C<sub>5</sub>Ta<sub>4</sub>V in R-3m by optB88-vdW → mean density of states in a window of roughly ±0.4 eV centred on E<sub>F</sub> 0.388 states/eV per atom
AlBBiPd<sub>6</sub> in P-6, neutral B<sub>i</sub>, simulation box of 27 atoms by DFT-r2SCAN → mean density of states in a window of roughly ±0.4 eV centred on E<sub>F</sub> 0.265 states/eV per atom